DFT results

Task: estimate the DFT (PBEsol) result for layered hexagonal (held flat) GaN with Gd on 33.3% of the cation sites (clamped to the wurtzite phase's (0001) plane at -2% biaxial strain, one quasi-random Ga32Gd16N48 cell) (remark: not checked against measurements).
Answer: energy referenced to the wurtzite film 384.8 meV per formula unit

Q: What does DFT-LDA give for layered hexagonal (held flat) AlN with Hf on 6.25% of the cation sites and compensating vacancies on 2.08% of the cation sites (clamped to the wurtzite phase's (0001) plane at -3% biaxial strain, one quasi-random Al44Hf3N48 cell) (remark: not checked against measurements)?
A: The energy referenced to the wurtzite film is 559.1 meV per formula unit.